With r2SCAN+rVV10, we obtain for Mg3H4O (space group P3m1) (temperature: 300) a vdW-corrected r2SCAN phonon thermal conductivity κ_ph in the direction of best heat conduction at 300 K of 27.5 W m-1 K-1, a direction-averaged phonon thermal conductivity of the isotopically pure crystal at 300 K from the Boltzmann transport equation with r2SCAN of 19.81 W m-1 K-1, a four-phonon scattering fraction for heat-carrying modes at 300 K from the Boltzmann transport equation with r2SCAN of 6.0 %, a phonon mean free path at 50% cumulative lattice thermal conductivity at 300 K (BTE, r2SCAN) of 24.2 nm, a lattice contribution to the thermal conductivity along a at 300 K (Boltzmann transport, r2SCAN functional) of 27.52 W m-1 K-1 and a κ_lat,b (300 K, BTE, r2SCAN) of 27.52 W m-1 K-1.
With r2SCAN+rVV10, we obtain for BeCl2 (space group I41/acd) a vdW-corrected r2SCAN phonon thermal conductivity κ_ph in the direction of best heat conduction at 300 K of 1.8 W m-1 K-1.
With r2SCAN+rVV10, we obtain for NbTaSiTe4 (space group P2_1) a vdW-corrected r2SCAN phonon thermal conductivity κ_ph in the direction of best heat conduction at 300 K of 17.8 W m-1 K-1.